DFT results

formula  space group  case  functional  adsorption energy of COOH by RPBE [eV]  adsorption energy of HCOO by RPBE [eV]  adsorption energy of COOH less that of HCOO by RPBE [eV]
CaCuIn₂  Cmcm  (010)-oriented surface  RPBE  -1.00  -2.85  1.854